First-principles data

formula & system & functional & remark & result \\
\hline
aqueous reaction of water with the SiCN model cluster Si(OH)3-N(CH3)SiH3 that breaks the Si–N bond & associative route in pure H₂O, 3 explicit waters in addition to the reactants & ωB97M-V/SMD//B3LYP-D4 & this method missed its lab check; the change with temperature is unreliable; ωB97M-V's Si-N barriers are far below those from measured etch rates & effective activation Gibbs energy at 80 °C (maximum rise above the lowest preceding minimum, reactants included) 89.6 kJ mol⁻¹; lg(k/s⁻¹) per bond from Eyring theory in pure H2O at 80 °C -0.4; effective activation Gibbs energy at 160 °C (maximum rise above the lowest preceding minimum, reactants included) 102.8 kJ mol⁻¹; lg(k/s⁻¹) per bond from Eyring theory in pure H2O at 160 °C 0.6 \\
aqueous Y(OH)2(H2O)-OY(OH)2(H2O) + HF reaction (Y–O cleavage, Y2O3 cluster model) & with 3 extra explicit water molecules and 1 M etchant, route where the new group first attaches to the metal & r2SCAN-D4/SMD//B3LYP-D4 & this method missed its lab check; the metal has fewer neighbors than in many solids, so may react far more easily than its film; the metal may hold too few waters; ωB97M-V's barriers on metals are below measured ones; forms with a further bridge, which can be much lower, were left out & effective activation Gibbs energy at 25 °C (maximum rise above the lowest preceding minimum, reactants included) 35.9 kJ mol⁻¹; log₁₀(k_TST/s⁻¹) per bond (25 °C, [etchant] = 1 M) 6.5 \\
m-zirconia & F-for-O substitution next to a Hf-for-Zr substitution (F_O–Hf_Zr), charge 0, spin 1/2, on the O site with 3 Zr at a mean 2.09 Å, about C1 symmetry, nucleus: Zr with 6 O at 2.12 to 2.26 Å and 1 F at 2.23 Å, with the most spin & PBEsol on HSE06 geometries & - & site spin magnetisation (Voronoi-cell integration) 0.275 electrons \\
4H-silicon carbide & As-for-Si substitution next to a Cl-for-C substitution (As_Si–Cl_C), at h-C and h-Si lattice sites, total magnetization 1 μB for q = +1 and 0 μB for q = 0 & DD-r2SCAN & depends on the cell's size; such values missed their lab check & 0 K emission peak width (FWHM) for capture of a VBM hole by the 0 charge state 0.49 eV \\
corundum (alumina) & Si-for-Al substitution next to a Zn-for-Al substitution (Si_Al–Zn_Al), charge -1, spin 1/2, about C1 symmetry, nucleus: Zn with 6 O at 1.92 to 2.20 Å, part of the defect, 3.48 Å from the atom with the most spin & PBEsol on HSE06 geometries & this charge is never the stable one; the isotropic part lacks core polarization & ⁶⁷Zn isotropic hyperfine interaction A_iso 15.8 MHz; ⁶⁷Zn dipolar hyperfine coupling T (A∥ = a_iso + 2T) 0.29 MHz \\
gaseous MoF & name: molybdenum monofluoride & binary-encounter-Bethe (BEB) theory on G0W0 levels//ωB97X-D3(BJ) & not checked against measurements & peak total electron-impact ionisation cross-section 7.57 Å²; position of the maximum in the electron ionisation cross-section 76 eV \\
adsorbed Cl atom on the Si-terminated (112) surface of tetragonal MoSi2 carrying 2.4 preadsorbed (CH3)3CN per nm² & A = 1.65 nm² & rev-vdW-DF2 & - & nearest-neighbour Cl_ads–Si_surf distance 2.19 Å \\
bilayer of a-HfO2 on top of a-InGaZn4O7 & O atom (bonded to 1 H at 0.99 Å, 1 Zn at 2.05 Å and 1 In at 2.15 Å; bonded to the added H; 3.4 Å into the amorphous InGaZn4O7 from the interface) at an O vacancy with added NH (charge +6; 1.6 Å into the amorphous InGaZn4O7 from the interface) in a stack & HSE06 & one small model of the interface; includes a wider rearrangement of the stack; an unsure alignment; atoms move off their sites; the passivant doesn't stay bonded at the defect & q_O (IAO, ground state) -0.91 e \\